First-principles data

PdGeBi (space group C2/m), (100) surface, 8.8 Å film by DFT (r2SCAN) -> E$_{vac}$ − E$_{F}$ 4.3 eV
(001) WSTe surface (space group F-43m), 5.1 Å thick film by DFT (r2SCAN) -> E$_{vac}$ − E$_{F}$ 4.8 eV
(001) CrIr$_{2}$ surface (space group Cmcm), 6.4 Å thick film by DFT-PBEsol -> E$_{vac}$ − E$_{F}$ 5.3 eV
(110) TiNb$_{3}$ surface (space group Fm-3m), 4.6 Å thick film by DFT-PBEsol -> E$_{vac}$ − E$_{F}$ 4.5 eV